Computed values

Al(C2H5)2F adsorbed on the Al-terminated (110) surface of γ-TiAl by rev-vdW-DF2 (remark: this method missed its lab check) => adsorption energy (negative if bound) -1.59 eV, formation energy (against Al(s), CH4(g), HF(g) and H2(g)) -0.08 eV